Calculated properties

We ran HSE06 on r2SCAN geometries on an O atom (bonded to 2 In and 2 Zn; 2.92 Å from the defect) at interstitial H (charge -1; as H on metal; nearest metals Zn at 1.7 Å, In at 1.8 Å, Zn at 2.7 Å, Zn at 2.8 Å and Zn at 2.8 Å) in non-crystalline In-Zn oxide of metal composition In:Zn = 1:1 (remark: such values missed their lab check; a learned potential made the glass; usually not the lowest form at this charge) and found that its ¹⁷O quadrupolar coupling constant C_Q is -1.92 MHz.